First-principles data

## BAl3AsSb3 [R3m]
SevenNet-l3i5 (machine-learned potential) results
lowest optical phonon at the zone centre (negative if imaginary): 44.25 cm⁻¹

## BTiN₂Cl [I-4m2, No. 119], in the BZrN₂Cl lattice
DFT (PBEsol) results
lowest optical phonon at the zone centre (negative if imaginary): -120.9 cm⁻¹

## cubic perovskite rubidium magnesium trifluoride
DFT (PBE) results
lowest optical phonon at the zone centre (negative if imaginary): 137.0 cm⁻¹
mean electronic relative permittivity: 2.186
long-wavelength refractive index (mean over directions): 1.479
birefringence (extraordinary less ordinary index): 0.000

## ZnTiCO [R3m, No. 160]
DFT (PBE) results
lowest optical phonon at the zone centre (negative if imaginary): 136.7 cm⁻¹